Simulation summary

We ran r2SCAN+rVV10 on antiperovskite Ti3InN (100) on top of cubic InSb (100) and found that its shortest film–substrate distance is 2.74 Å and its interfacial dipole is -0.601 eV.
We ran r2SCAN+rVV10 on tetragonal Ti5Se4 (100) on top of cubic BaS (100) (remark: this method failed a lab check: work of separation) and found that its W_sep is 0.342 J/m^2.
When Fm-3m Rh(100) on Fm-3m LaN(100) is calculated with r2SCAN+rVV10 (remark: this method failed a lab check: work of separation), the W_sep is 2.47 J/m^2.
When AlB2-type YSi2 (10-11) on top of 4H SiC (11-20) is calculated with r2SCAN+rVV10 (remark: this method failed a lab check: work of separation), the W_sep is 2.09 J/m^2.
We ran r2SCAN+rVV10 on cubic Ca3SnO (110) on top of hexagonal CdSe (11-20) and found that its W_sep is 1.08 J/m^2, its shortest film–substrate distance is 2.73 Å and its interfacial dipole is -1.98 eV.
We ran r2SCAN+rVV10 with HSE06 band edges on the rhombohedral Bi2Se3 (0001)/tetragonal TlInTe2 (100) heterojunction, lattice match 2 and found that its band offset VBM(Bi2Se3) − VBM(TlInTe2) is -0.352 eV and its band offset CBM(Bi2Se3) − CBM(TlInTe2) is -1.04 eV.
When R-3m NaYS2(10-14) on P63/mmc MoSe2(0001) is calculated with r2SCAN+rVV10, the W_sep is 0.329 J/m^2, the shortest film–substrate distance is 3.52 Å and the interfacial dipole is -0.0650 eV.
When Fm-3m Ag(110) on C2/m Sc2Si2O7(010) is calculated with r2SCAN+rVV10 with HSE06 band edges (remark: this method failed a lab check: a barrier's change between two metals on one substrate), the electron barrier height is 2.50 eV and the hole barrier height is 3.89 eV.